Task: estimate the r²SCAN result for Cs2AgTaSe4 in Fddd, No. 70 (under uniaxial strain of +2% in the [010] direction, other dimensions fixed).
Answer: lowest ω_opt(Γ) (< 0 if imaginary) 12.46 cm^-1

Task: estimate the r²SCAN result for AlB2N3 in Cmc2_1, No. 36.
Answer: lowest ω_opt(Γ) (< 0 if imaginary) 224.4 cm^-1, isotropic average of the lattice thermal conductivity tensor at 300 K 118.4 W/mK and average lattice thermal conductivity of the isotopically pure crystal at 300 K 124.6 W/mK

Q: What does HSE give for Zr2VN3 in Immm, No. 71?
A: The lowest ω_opt(Γ) (< 0 if imaginary) is 178.9 cm^-1.

Task: estimate the HSEsol+SOC result for NaKAuAs in Ama2.
Answer: lowest ω_opt(Γ) (< 0 if imaginary) 51.78 cm^-1

Q: What does GGA-PBEsol give for Ti2C in P-3m1, No. 164?
A: The lowest ω_opt(Γ) (< 0 if imaginary) is 258.0 cm^-1.

Q: What does rVV10 give for PtSeSO8 in Cm, No. 8 ((010) biaxial strain, ε = +1.6%)?
A: The lowest ω_opt(Γ) (< 0 if imaginary) is 81.15 cm^-1.

Task: estimate the r2SCAN+D3(BJ) result for TlIn3H4O4 in P1, No. 1.
Answer: lowest ω_opt(Γ) (< 0 if imaginary) 38.39 cm^-1

Q: What does r²SCAN give for cubic BaFeO3 in Pm-3m (-1.2% biaxial strain in the (111) plane)?
A: The lowest ω_opt(Γ) (< 0 if imaginary) is 116.2 cm^-1.

Task: estimate the GGA-PBEsol result for Hg7Se3Te4 in R3m, No. 160.
Answer: lowest ω_opt(Γ) (< 0 if imaginary) 13.03 cm^-1

Q: What does r²SCAN give for ordered ZnS0.5Se0.5 in P-4m2, No. 115 (at 1.5 GPa)?
A: The lowest ω_opt(Γ) (< 0 if imaginary) is 62.97 cm^-1.

Task: estimate the GGA-PBEsol result for L12 Ni3Ge in Pm-3m, No. 221 ((111) biaxial strain, ε = -1.5%).
Answer: lowest ω_opt(Γ) (< 0 if imaginary) 170.3 cm^-1

Q: What does GGA-PBEsol give for ScY2Ga2N5 in R3m, No. 160 (cell parameters taken from ScIn2Ga2N5)?
A: The lowest ω_opt(Γ) (< 0 if imaginary) is -39.97 cm^-1.

Q: What does HSE06+D3 give for rhombohedral MoS2 (under uniaxial strain of +2% in the [1-100] direction, other dimensions fixed)?
A: The lowest ω_opt(Γ) (< 0 if imaginary) is 296.3 cm^-1.

Task: estimate the PET-OMat-S (machine-learned potential) result for Ti2Nb2N3 in I4/mmm, No. 139.
Answer: lowest ω_opt(Γ) (< 0 if imaginary) 131.4 cm^-1

Q: What does r²SCAN give for wurtzite-derived Mg2SbN3 (-2.4% [001] uniaxial strain)?
A: The lowest ω_opt(Γ) (< 0 if imaginary) is 143.9 cm^-1, the isotropic average of the lattice thermal conductivity tensor at 300 K is 40.17 W/mK and the average lattice thermal conductivity of the isotopically pure crystal at 300 K is 41.65 W/mK.

Task: estimate the GGA-PBEsol result for ZrNiCdAl in P-6m2, No. 187.
Answer: lowest ω_opt(Γ) (< 0 if imaginary) 102.7 cm^-1